Compound & Symmetry & System & Functional & Remark & Result & experiment \\
\hline
Li2TaVS4 & Amm2 & - & PBEsol & doubtful: it relaxed to a cell whose proportions differ from the given one's by over 8% & calculated VBM–CBM gap 0.27 eV & - \\
ZrIr2(001) surface & I4_1/amd & 18.5 Å thick film & r2SCAN & - & average nearest-neighbour interatomic distance 2.755 angstrom; slab thickness between the outermost nuclei 16.31 angstrom; minimum nearest-neighbour distance 2.735 angstrom & - \\
Y6BiSe5(010) surface & C2/m & 12.3 Å thick film & r2SCAN & - & average nearest-neighbour interatomic distance 2.844 angstrom; slab thickness between the outermost nuclei 10.51 angstrom; minimum nearest-neighbour distance 2.761 angstrom & - \\
Ge2Si13As & P1 & two dopants in close proximity & r2SCAN & - & pair interaction energy E_int (negative values indicate attraction) -0.112 eV & - \\
Ca2Au6Sb & P-3m1 & - & SevenNet-l3i5 (machine-learned potential) & - & lowest optical phonon frequency at Γ (imaginary shown as negative) 26.74 cm-1 & - \\
WCo2Pt & I-4m2 & - & PBEsol+SOC & - & magnetic moment 0.36 μ_B/atom & - \\
SnGe6Si & Amm2 & neutral Ge vacancy (site 3 of 4), 32-atom cell, from the pure elements & MACE-MPA-0 (machine-learned potential) & - & defect formation energy 1.96 eV & - \\
tetragonal YOCl(100) surface & - & 7.7 Å thick film & r2SCAN & - & valence band maximum below the vacuum level 7.04 eV & - \\
ScHf6N8 & Fm-3m & neutral missing N atom (v(N)) (5-fold site), 60-site supercell, all Δμ = 0 relative to the elemental phases & PET-OMAD-S (machine-learned potential) & - & defect formation energy 3.70 eV & - \\
FeCuO & P4/nmm & 2D slab, layer number N = 1 & HSE06 & not the ground state; doubtful: it includes the strain energy of another functional's geometry & heat of formation -0.64 eV atom⁻¹ & - \\
Ba2F2BrI & P4mm & neutral missing Ba atom (v(Ba)) (site 1 of 2), 24-atom host supercell & LDA & doubtful: the run may have ended in a false, metastable or unconverged electronic or spin state & total magnetization of the cell 0.000 μB; largest on-site spin moment 0.000 μB & - \\
MnFe3PtPd & Pmm2 & (110) surface, 8.5 Å film & r²SCAN+rVV10 & - & magnetic moment 2.33 μ_B/atom & - \\
ScTiNi4Al2 & P4/mmm & Ta incorporated on the Ti sublattice (Ta(Ti)), 1 of 4 replaced & HSE06 & - & ΔE_sub 0.52 eV & - \\
Sc2PdCu & Fm-3m & neutral interstitial O (O(i)), 32-atom host supercell & r2SCAN & - & near-Fermi-level density of states (DOS, window half-width ≈ 0.4 eV) 0.636 states/eV per atom & - \\
In5P4As & I-4 & (100) surface, 14.0 Å film & AM05 & - & valence band maximum below the vacuum level 4.29 eV & - \\
Rb2CoSe2 & Ibam & - & HSE06 & not the ground state & calculated largest energy gap near the Fermi level 2.536 eV; calculated ε(lowest unoccupied) − ε(highest occupied) 2.536 eV; largest on-site spin moment 2.562 μB & - \\
Zn5S2SeTe2(100) surface & I-4m2 & 6.1 Å thick film & r2SCAN & - & surface energy σ 0.41 J m⁻² & - \\
RbKBrI & P4/mmm & - & HSE06 & - & calculated largest energy gap near the Fermi level 5.137 eV; calculated ε(lowest unoccupied) − ε(highest occupied) 5.137 eV & - \\
Ta6Mo & I4/mmm & Nb incorporated on the Ta sublattice (Nb(Ta)) (site 2 of 3), 1 of 30 replaced & HSE06 & - & ΔE_sub -0.05 eV & - \\
KMnF4(010) surface & P2_1/c & 11.5 Å thick film & r2SCAN & - & electron affinity 4.11 eV & - \\
Rh4Cu(110) surface & I4/m & 8.4 Å thick film & rev-vdW-DF2 & - & WF 5.06 eV & - \\
Mo2CSi & P-6m2 & - & MS-B86bl & doubtful: it includes the strain energy of another functional's geometry & heat of formation -0.05 eV atom⁻¹ & - \\
Ag2CdSnS3Se & Cm & Hg substituting for Ag, 1 in 8 & r2SCAN & - & calculated largest energy gap near the Fermi level 0.283 eV; calculated ε(lowest unoccupied) − ε(highest occupied) 0.000 eV & - \\
CoCuIn3 & P3m1 & Sn substituting for In (next to 3 Co and 3 Cu), 1 in 18 & r2SCAN & - & lattice parameter a 4.424 angstrom; unit-cell parameter c 5.336 angstrom; mean dopant-site bond length (CN = 6) 2.636 angstrom; change in average atomic volume 0.070 % & - \\
tetragonal WO3 & P4/nmm & Lu incorporated on the W sublattice (Lu(W)), 1 of 8 replaced & HSE06 & - & calculated largest energy gap near the Fermi level 1.707 eV; calculated ε(lowest unoccupied) − ε(highest occupied) 0.000 eV; total magnetization of the cell 2.997 μB; largest on-site spin moment 1.201 μB & undoped WO3 (P21/c): band gap 2.7 eV \\
YRhZn & - & (10-10) film, about 12 Å thick (on the ordered crystal's own axes), with Ir for the outermost Rh & HISS+SOC & - & calculated VBM–CBM gap 0.00 eV & - \\
Ta2MoPd & P4/mmm & (110) surface, 11.4 Å film & HSEsol & - & WF 4.66 eV & - \\
CdZn5Te6 & P3m1 & neutral missing Zn atom (v(Zn)) (site 5 of 5), 36-atom host supercell & r2SCAN & - & mean radial shift ⟨Δr⟩ of the defect's first neighbours (negative if inward) -0.115 angstrom; maximum host-atom displacement 0.125 angstrom & - \\
NbMo5 & C2/m & (010) surface, 4.5 Å film & PBEsol & - & WF 4.46 eV & - \\
SnGe5Te6 & Pm & neutral missing Te atom (v(Te)) (site 1 of 4), 24-atom host supercell & SOGGA11 & - & calculated ε(lowest unoccupied) − ε(highest occupied) 0.000 eV & - \\
ZrGeSSe3 & Cmc2_1 & - & r²SCAN+D3(BJ) & - & volume 23.9 Å³/atom & - \\
VAu6Cu & Pmmm & - & PBEsol & - & near-Fermi-level density of states (DOS, window half-width ≈ 0.4 eV) 0.718 states/eV per atom; largest on-site spin moment 2.492 μB & - \\